compound  system  method  remark  largest harmonic vibrational wavenumber with only the defect atoms free to move [1/cm]  QTAIM charge of that F atom [e]
substitutional F at the O site in amorphous InGaZnO4 quenched at 3 K/ps  charge -1, as a fluoride ion, with two electrons trapped near it, with F bonded to In at 2.08 Å, In at 2.26 Å  r2SCAN  a learned potential made the glass; in a larger cell the conduction band may take its electrons; the ion has left its site, so it's more like an interstitial near a neutral vacancy  427  -0.80